Simulation summary

crystal	symmetry	case	theory	remark	result	experiment
tetragonal Na4InBr5	I4/m	(100) facet, slab thickness = 14.4 Å	DFT (r2SCAN)	-	surface energy σ 0.18 J/m^2	-
galena (PbS)	-	tantalum-on-lead substitution, 1-in-16 replacement	LAK	doubtful: the moment doesn't fit the electron count, so bands are partly filled on this k-mesh	calculated largest eigenvalue gap in the neighborhood of the Fermi level 1.357 eV; calculated HOMO-LUMO gap 0.000 eV	undoped PbS (NaCl type, Fm-3m): band gap 0.42 eV
cubic PdAu7	Fm-3m	cadmium-on-palladium substitution, 1-in-4 replacement	DFT (LDA)	-	DOS near E_F (about ±0.4 eV) 0.303 states/eV per atom	-
orthorhombic VW5Mo6	Immm	neutral molybdenum vacancy (next to 1 V and 7 W), 24-atom supercell, referenced to the pure elements	hybrid DFT (HSE06)	doubtful: it includes the strain energy of another functional's geometry	defect formation energy 4.27 eV	-